{"formula": "(101) surface of α-cristobalite SiO2 bearing 2.4 trimethylsiloxy and 2.4 OH groups per square nanometer", "case": "C atom (in C10H10Ni; bonded to H and 2 C, and to Si of the surface) of reacted NiCp2 (turned into C11H13Ni (with CH3 from the slab, on Si)), coverage 0.61 per nm²", "xc": "HSE06 ΔSCF on r2SCAN+rVV10 geometries", "remark": "its lab check passed, but had no case like this; one of several forms of this termination; other products may be lower", "core-level C 1s binding energy (from the vacuum level of the adsorbate-free surface, calibrated to one measured line) [eV]": 288.60}
{"formula": "bare monoclinic HfO2(001)", "case": "C atom (bonded to O and Mo; one of 5 alike) of intact adsorbed Mo(CO)6, coverage 0.95 per nm²", "xc": "PBEsol ΔSCF on r2SCAN+rVV10 geometries", "remark": "its lab check passed, but had no case like this; the surface is metastable, as it has a lower form; a bond of the surface opens", "core-level C 1s binding energy (from the vacuum level of the adsorbate-free surface, calibrated to one measured line) [eV]": 292.05}